Crystal & Space group & Case & Functional & Remark & Nearest-neighbour Mn–N distance, charge state +3 [Å] & Nearest-neighbour Mn–N distance, charge state +2 [Å] & Nearest-neighbour Mn–N distance, charge state 0 [Å] \\
\hline
InAl$_{7}$N$_{8}$ & Cm & interstitial Mn atom, an ordered alloy & DD-RSH-CAM & this charge state isn't settled & 1.89 & 1.99 & 1.90 \\